First-principles data

C6H4ClIO (space group P2_1/c); r2SCAN+rVV10; hole effective mass along b 2.0 m_e; effective mass of holes in the c direction 2.0 m_e; mh* (⊥ bc plane) 20 m_e
Pr2GeBr2 (space group P-3m1); r2SCAN+rVV10; mh* (ab plane) 0.85 m_e; effective mass of holes in the c direction 12 m_e
FeScO2Cl2 (space group Pmm2); r2SCAN+U+rVV10; effective hole mass parallel to a 3.0 m_e; effective mass of holes in the c direction 3.5 m_e; hole effective mass along b 14 m_e
RbLiUBr6 (space group P-31c); r2SCAN+U; mh* (ab plane) 12 m_e
KYbSiS4 (space group P2_1); r2SCAN; hole effective mass along b 0.46 m_e; m* of holes at 2° from the a-axis 7.8 m_e
FeH2Cl2 (space group Cccm); r2SCAN+U+rVV10; effective hole mass parallel to a 2.8 m_e; effective mass of holes in the c direction 5.3 m_e; hole effective mass along b 25 m_e
K3Na2ReO6 (space group C2/m); r2SCAN; effective mass of holes in the [101] direction 3.8 m_e; hole effective mass along b 12 m_e; m*h (2° off [10−1]) 15 m_e
Rb4KTl3Cl8 (space group R-3m); r2SCAN+rVV10; mh* (ab plane) 4.6 m_e; effective mass of holes in the c direction 5.3 m_e
SrCdSbBr (space group R-3m); r2SCAN+rVV10; mh* (ab plane) 0.45 m_e; effective mass of holes in the c direction 25 m_e
Cs2Pa2S5 (space group Cmce); r2SCAN+rVV10; hole effective mass along b 3.0 m_e; effective mass of holes in the c direction 3.1 m_e
C16H16O6 (space group P-1); r2SCAN+rVV10; m*h (14° off [10−1]) 2.9 m_e; effective mass of holes at 14° to the b-axis 3.6 m_e; m*h (20° off [1−11]) 7.2 m_e
NaCrTiO4 (space group Imma); r2SCAN+U; hole effective mass along b 6.4 m_e; effective hole mass parallel to a 8.6 m_e
Li3MoO4 (space group Pmmn); r2SCAN+U; hole effective mass along b 5.4 m_e; effective hole mass parallel to a 6.8 m_e; effective mass of holes in the c direction 37 m_e
SrGaSbO5 (space group C2/c); r2SCAN; hole effective mass mh* at 7° from [001] 2.0 m_e; hole mass 7° off the bc-plane normal 4.8 m_e; hole effective mass along b 6.0 m_e
C12H20N6O8S2Zn (space group C2/m); r2SCAN+rVV10; hole effective mass along b 1.6 m_e; hole mass 9° off the bc-plane normal 11 m_e
rubidium indium pyrophosphate (space group P2_1/c); r2SCAN; hole mass 3° off the ab-plane normal 3.3 m_e; hole effective mass along b 6.3 m_e; m* of holes at 3° from the a-axis 16 m_e